{"formula": "orthorhombic TiVW₂N₂", "sg": "C222₁, orthorhombic", "case": "(001) in-plane biaxial strain of -2%", "xc": "LDA", "V/N [A^3/atom]": 10.9}
{"formula": "orthorhombic InGaTe₂H₂", "sg": "Pmm2, orthorhombic", "xc": "GGA-PBEsol", "theoretical electronic band gap [eV]": 0.00}
{"formula": "rhombohedral Hf₄Ti₃N₇", "sg": "R3̄m, rhombohedral", "case": "+1.5% [0001] uniaxial strain", "xc": "GGA-PBEsol", "theoretical electronic band gap [eV]": 0.00}
{"formula": "tetragonal KFe₂As₂", "sg": "I4/mmm, tetragonal", "xc": "GGA-PBE", "ΔE_f [eV per atom]": -0.28}
{"formula": "Ni4AlAs3", "sg": "P-3m1", "case": "P-3m1 order with 12% unlike pairs", "xc": "SevenNet-0 (machine-learned potential)", "relative energy E_rel (reference: P6̄m2 ordering) [meV atom⁻¹]": 11.33}
{"formula": "alpha-sodium azide", "case": "at 6 GPa", "xc": "PET-OMat-S (machine-learned potential)", "V/N [A^3/atom]": 12.2}
{"formula": "trigonal W₂SSe₃", "sg": "P3m1, trigonal", "case": "(0001) in-plane biaxial strain of -2.4%", "xc": "rev-vdW-DF2", "V/N [A^3/atom]": 19.2}
{"formula": "trigonal GaBiO₄", "sg": "P3₁21, trigonal", "case": "(0001) in-plane biaxial strain of +1.5%", "xc": "r²SCAN", "remark": "doubtful", "directionally averaged hole effective mass (harmonic mean) [m_e]": 4.859}
{"formula": "cubic SZO", "xc": "GGA-PBE", "electron effective mass [m_e]": 0.51}
{"formula": "rhombohedral ScIn₂GaO₆", "sg": "R3, rhombohedral", "xc": "GGA-PBE", "remark": "doubtful: it includes the strain energy of another functional's geometry", "ΔE_f [eV per atom]": -2.03}
{"formula": "monoclinic Pd₂Ni₆GeSi₃", "sg": "Pm, monoclinic", "xc": "vdW-DF-C09", "theoretical electronic band gap [eV]": 0.00}
{"formula": "tetragonal BaNi₂P₂", "sg": "I4/mmm, tetragonal", "xc": "PET-OMAD-S (machine-learned potential)", "V/N [A^3/atom]": 17.8}
{"formula": "tetragonal FeNi₂", "sg": "I4/mmm, tetragonal", "xc": "GGA-PBEsol", "V/N [A^3/atom]": 10.6}
{"formula": "tetragonal CaSrSn₂O₆", "sg": "P4/mmm, tetragonal", "xc": "GGA-PBEsol", "ΔE_f [eV per atom]": -2.25}
{"formula": "trigonal WMoN₂", "sg": "P3̄m1, trigonal", "xc": "SevenNet-0 (machine-learned potential)", "minimum optical phonon frequency ω_min at the Γ point (imaginary modes negative) [cm⁻¹]": 74.09}
{"formula": "CuBr", "sg": "P63/mmc", "xc": "GGA-PBEsol", "ΔE_f [eV per atom]": -0.29, "experiment": "CuBr (F-43m): formation enthalpy = -0.54423 eV/atom (298 K)"}